r2SCAN+rVV10 gives tetragonal (P42/nmc) ZrO2 with La on 6.25% of the cation sites and compensating vacancies on 1.56% of the O sites (clamped to the polar phase's (111) plane at 0% biaxial strain, in its own lowest orientation, one quasi-random Zr30La2O63 cell) a Z*(La), mean of 4.27 e, a Z*(Zr), mean of 5.41 e and a Z*(O), mean of -2.71 e.